VAl3O6 in R3, -3% biaxial strain in the (0001) plane by DFT-PBE => relative change in the (0001) interplanar spacing 1.998 %
ordered AlP0.5As0.5 in P3m1, +2% biaxial strain parallel to (0001) by DFT-PBE => relative change in the (0001) interplanar spacing -0.884 %
ordered W0.5Mo0.5Te2 in P-3m1, -1.5% biaxial strain parallel to (0001) by rev-vdW-DF2 => relative change in the (0001) interplanar spacing 0.775 %
layered α-lithium metaaluminate, -2.4% biaxial strain parallel to (0001) by DFT-PBEsol => relative change in the (0001) interplanar spacing 0.590 %
pyrargyrite silver orthothioantimonite, -2.4% biaxial strain parallel to (0001) by DFT (LDA) => relative change in the (0001) interplanar spacing 4.235 %
ordered Sn0.25Si0.25Ge0.5 in R3m, +2% biaxial strain parallel to (0001) by DFT-PBE => relative change in the (0001) interplanar spacing -0.773 %
quartz (silicon(IV) oxide) in P3221, +1.6% biaxial strain parallel to (0001) by DFT-PBE => relative change in the (0001) interplanar spacing -0.329 %
In2Al2N3Sb in P3m1, -2% biaxial strain parallel to (0001) by r2SCAN+D3(BJ) => relative change in the (0001) interplanar spacing 0.576 %
Li2AuAgSn2 in P-6m2, -2% biaxial strain parallel to (0001) by DFT (LDA) => relative change in the (0001) interplanar spacing 0.766 %
3R-niobium(IV) selenide, -4.5% biaxial strain parallel to (0001) by PBE+D3(BJ) => relative change in the (0001) interplanar spacing 1.665 %
Fe3In2 in R-3m, +0.5% biaxial strain parallel to (0001) by DFT-PBEsol => relative change in the (0001) interplanar spacing -0.223 %
AgCrSe2 in R3m, -0.5% biaxial strain in the (0001) plane by DFT-PBE => relative change in the (0001) interplanar spacing 0.408 %
NbZr2O6 in P-3m1, +1.2% biaxial strain in the (0001) plane by DFT-r2SCAN => relative change in the (0001) interplanar spacing -1.534 %
ordered Zr0.25Ti0.75N in R-3m, +0.8% biaxial strain parallel to (0001) by DFT-PBEsol => relative change in the (0001) interplanar spacing -0.611 %
PtAu in R-3m, +1.6% biaxial strain parallel to (0001) by DFT-PBEsol => relative change in the (0001) interplanar spacing -1.804 %
Zr2CN in R-3m, +1.5% biaxial strain parallel to (0001) by DFT-PBE => relative change in the (0001) interplanar spacing -0.884 %
ordered InP0.25As0.25Sb0.5 in P3m1, -1.5% biaxial strain parallel to (0001) by DFT-r2SCAN => relative change in the (0001) interplanar spacing 0.793 %
ordered WS1.75Se0.25 in P3m1, -0.5% biaxial strain parallel to (0001) by PBE+D3(BJ) => relative change in the (0001) interplanar spacing 0.166 %
B7N4P3 in R3m, -0.75% biaxial strain parallel to (0001) by DFT-PBEsol => relative change in the (0001) interplanar spacing 0.270 %
ordered Hf0.4Ti0.6N in R-3m, -1% biaxial strain parallel to (0001) by DFT-PBE => relative change in the (0001) interplanar spacing 0.780 %
Sc4InN5 in R-3m, +0.8% biaxial strain in the (0001) plane by DFT-PBE => relative change in the (0001) interplanar spacing -0.370 %
ordered Cd0.5Zn0.5S in R3m, -3% biaxial strain parallel to (0001) by DFT-PBE => relative change in the (0001) interplanar spacing 2.144 %
ferroelectric LiTaO3 in R3c, +1.2% biaxial strain in the (0001) plane by DFT-PBEsol => relative change in the (0001) interplanar spacing -0.710 %
tungsten sulfide selenide (WSeS) in P-6m2, -2.4% biaxial strain parallel to (0001) by PBE+D3(BJ) => relative change in the (0001) interplanar spacing 0.862 %
ordered In0.75Ga0.25Te in P3m1, +2% biaxial strain parallel to (0001) by PBE+D3(BJ) => relative change in the (0001) interplanar spacing -1.317 %
MgScGaO4 in R3m, +1.6% biaxial strain parallel to (0001) by DFT-PBEsol => relative change in the (0001) interplanar spacing -1.548 %
ordered Sn0.2Si0.8C in P3m1, +0.75% biaxial strain parallel to (0001) by DFT-PBEsol => relative change in the (0001) interplanar spacing -0.194 %
ordered Ge1.5Si1.5N4 in P-6, +2% biaxial strain parallel to (0001) by DFT-PBEsol => relative change in the (0001) interplanar spacing -0.771 %
NiZnSn2 in P-3m1, -2% biaxial strain in the (0001) plane by DFT-PBE => relative change in the (0001) interplanar spacing 1.369 %
K3S2O in P3, -1.6% biaxial strain parallel to (0001) by DFT-PBE => relative change in the (0001) interplanar spacing 1.254 %
ZrTiBr3Cl3 in P31m, +1% biaxial strain in the (0001) plane by PBE+D3(BJ) => relative change in the (0001) interplanar spacing -0.116 %
ordered In1.5Al1.5N2As in P3m1, -0.75% biaxial strain parallel to (0001) by DFT-r2SCAN => relative change in the (0001) interplanar spacing 0.517 %